Q: What does r2SCAN+rVV10 give for the (100) surface of BaHo2Te4 (space group Pnma) (remark: 4f levels left out)?
A: The E_vac − E_VBM is 4.50 eV.

Task: estimate the r2SCAN result for Ba₂CuO₂Br (101̄4) (space group R3̄m).
Answer: E_vac − E_VBM 3.59 eV

Q: What does r2SCAN+rVV10 give for K₂AgBiCl₆ (311) (space group Fm3̄m)?
A: The E_vac − E_VBM is 5.70 eV.

Task: estimate the r2SCAN+rVV10 result for Ba₂AsS₃I (201) (space group Pnma).
Answer: E_vac − E_VBM 4.61 eV

Q: What does r2SCAN give for chalcopyrite CuAlS₂ (110)?
A: The E_vac − E_VBM is 5.65 eV.

Q: What does r2SCAN+rVV10 give for CaCoOSe (101̄0) (space group P6₃mc)?
A: The E_vac − E_VBM is 4.77 eV.

Task: estimate the r2SCAN+rVV10 result for Al₂SiTe (110) (space group I4̄2d).
Answer: E_vac − E_VBM 5.14 eV

Q: What does r2SCAN give for ZnV₂O₆ (201) (space group C2/m)?
A: The E_vac − E_VBM is 8.51 eV.